DFT results

compound, space group, case, functional, remark, result
AuLaSiZn2, Imm2, -, DFT-PBEsol, -, longitudinal wave velocity of the polycrystalline aggregate 4.380 km/s; transverse wave speed cT in a polycrystalline solid 2.377 km/s; θD from the mean sound velocity 296.9 K
C4MoSi2Ti, P3m1, under 12 GPa pressure, r2SCAN+SOC, -, calculated band gap 0.00 eV
Ga2AlPSb2, P3m1, -2% biaxial strain in the (10-10) plane, DFT-PBEsol, without LO-TO splitting, highest optical phonon frequency at Γ 356 cm^-1
InNi5P, P4/mmm, -, PET-OMat-S (machine-learned potential), -, mean atomic volume 12.5 Å^3/atom
Nb3Ta4Ti, P4/mmm, -, DFT-PBEsol, -, K0 184 GPa
δ-Al3Ni2, -, +0.75% shear deformation between [0001] and [11-20], DFT (r2SCAN), -, average nearest-neighbor distance 2.418 Å; minimum first-shell distance around Ni 2.416 Å; maximum first-shell Ni–neighbour separation r_max 2.720 Å
Ga4Al2N3P3, C222, -, r2SCAN+rVV10, -, formation energy -0.53 eV/atom
L12 CrPt3, Pm-3m, "+1.5% biaxial strain parallel to (001), zero out-of-plane strain", hybrid DFT (HSE06), -, calculated band gap 0.00 eV
Cd2Mn3SSe4, R3m, at the lattice parameters of Cd2Zn3SSe4, r2SCAN+rVV10, -, maximum atom-resolved spin moment 4.468 μB
CdK2S4Sn, C2, -0.8% axial strain in the [010] direction, DFT-PBEsol, -, static dielectric constant ε0 9.6
KNa2O8V, I-42m, -, hybrid DFT (HSE06), -, calculated band gap 3.15 eV
Pb5S4Se, I4/mmm, -, PET-OMAD-S (machine-learned potential), -, mean atomic volume 26.3 Å^3/atom